1. CrB-type HfAl (Cmcm): r2SCAN average volume per atom 18.7 Å³/atom
2. Zr5Ga2C3 (#166): PBEsol average volume per atom 15.8 Å³/atom